First-principles data

According to r2SCAN, an O atom (bonded to 1 In, 1 Ga and 2 Zn; 3.23 Å from the defect) at interstitial H (charge -1; as a hydroxyl; nearest metals Zn at 2.4 Å, Ga at 2.5 Å, Ga at 2.5 Å, Ga at 2.6 Å and Zn at 3.3 Å) in amorphous In-Ga-Zn oxide (In:Ga:Zn = 2:1:3) (remark: such values missed their lab check; a learned potential made the glass; metals trap two of the electrons, and in HSE06 such forms are almost never as stable as charge +1; includes a lasting rearrangement of the glass) has a quadrupole coupling C_Q of ¹⁷O of -3.80 MHz and a field-gradient asymmetry η of 0.81.
According to r2SCAN, an O atom (bonded to 2 In and 1 Zn; to 3 In and 1 Zn without the defect; 2.40 Å from the defect) at interstitial H (charge -1; as a hydroxyl; nearest metals In at 2.6 Å, In at 2.7 Å, In at 3.2 Å, In at 3.2 Å and In at 3.4 Å) in amorphous In-Zn oxide (In:Zn = 1:1) (remark: such values missed their lab check; a learned potential made the glass; it may ionize in a larger cell; metals trap two of the electrons, and in HSE06 such forms are almost never as stable as charge +1) has a quadrupole coupling C_Q of ¹⁷O of 3.31 MHz and a field-gradient asymmetry η of 0.66.